Calculated properties

According to GGA-PBEsol, hexagonal NpAlGa (P6/mmm, no. 191) (+1.2% (0001) biaxial strain) has an out-of-plane strain normal to (0001) of -0.947 %. At the r²SCAN level, BaLa2Ir (R-3m) (-1% biaxial strain in the (0001) plane) shows an out-of-plane strain normal to (0001) of 0.590 %. At the rev-vdW-DF2 level, trigonal Mo4S3SeTe4 (P3m1, no. 156) (+1.5% (0001) biaxial strain) shows an out-of-plane strain normal to (0001) of -0.746 %. At the r²SCAN level, trigonal Nb10Pb7 (P-31m, no. 162) (-0.8% (0001) biaxial strain) shows an out-of-plane strain normal to (0001) of 1.020 %. According to r²SCAN+D3(BJ), trigonal Sn3Pt2Se10 (P-3m1, no. 164) (+1% (0001) biaxial strain) has an out-of-plane strain normal to (0001) of -1.347 %. According to r²SCAN, rhombohedral PtP (R-3m, no. 166) (-4.5% (0001) biaxial strain) has an out-of-plane strain normal to (0001) of 16.31 %. According to r²SCAN, Hf3Ti3CoSeS (P-6) (+0.8% biaxial strain in the (0001) plane) has an out-of-plane strain normal to (0001) of -0.644 %. At the HSE06+D3 level, trigonal Ca2PbCl6 (P-31m, no. 162) (-1.5% (0001) biaxial strain) shows an out-of-plane strain normal to (0001) of 1.481 %. At the HSE level, Pb3Si3N8 (P-6) (+0.8% biaxial strain in the (0001) plane) shows an out-of-plane strain normal to (0001) of -0.188 %. According to r²SCAN+rVV10, rhombohedral InSbS2 (R3m, no. 160) (-0.75% (0001) biaxial strain) has an out-of-plane strain normal to (0001) of 0.750 %. According to r²SCAN, rhombohedral Pb4SnS2Se3 (R-3m, no. 166) (-1% (0001) biaxial strain) has an out-of-plane strain normal to (0001) of 1.022 %. At the r²SCAN level, hexagonal LaNiAl (P-62m, no. 189) (+2.4% (0001) biaxial strain) shows an out-of-plane strain normal to (0001) of -2.910 %. According to r²SCAN, Ti3Re8Al (P3m1) (+1.5% biaxial strain in the (0001) plane) has an out-of-plane strain normal to (0001) of -1.425 %. At the HSE06+D3 level, rhombohedral Ti3PtS8 (R-3m, no. 166) (+3% (0001) biaxial strain) shows an out-of-plane strain normal to (0001) of -1.620 %. According to r²SCAN, hexagonal FeZn2Al6 (P-62m, no. 189) (-1% (0001) biaxial strain) has an out-of-plane strain normal to (0001) of 0.750 %. At the r²SCAN+D3(BJ) level, rhombohedral Cu2MoCl6 (R-3, no. 148) (+0.75% (0001) biaxial strain) shows an out-of-plane strain normal to (0001) of -0.266 %. According to HSE, rhombohedral CsBiSSe (R3m, no. 160) (-0.8% (0001) biaxial strain) has an out-of-plane strain normal to (0001) of 0.558 %. At the r²SCAN level, Zr4N3 (R3m) (+0.8% biaxial strain in the (0001) plane) shows an out-of-plane strain normal to (0001) of -0.519 %. According to GGA-PBEsol, RbIn2TiCl6 (R3) (-0.75% biaxial strain in the (0001) plane) has an out-of-plane strain normal to (0001) of 1.476 %. At the HSE06+D3 level, trigonal HfPt2S2Se4 (P3m1, no. 156) (-1.6% (0001) biaxial strain) shows an out-of-plane strain normal to (0001) of 2.414 %. At the GGA-PBEsol level, trigonal Gd2CN2O2 (P-3m1, no. 164) (+0.75% (0001) biaxial strain) shows an out-of-plane strain normal to (0001) of -0.580 %. At the r²SCAN level, hexagonal YNi2Ga (P63/mmc, no. 194) (-1.5% (0001) biaxial strain) shows an out-of-plane strain normal to (0001) of 1.311 %. According to GGA-PBEsol, trigonal Fe3Co2 (P-3m1, no. 164) (-4.5% (0001) biaxial strain) has an out-of-plane strain normal to (0001) of 4.553 %. At the r²SCAN+D3(BJ) level, trigonal Zr2TiS2Se4 (P3m1, no. 156) (-1% (0001) biaxial strain) shows an out-of-plane strain normal to (0001) of 0.464 %.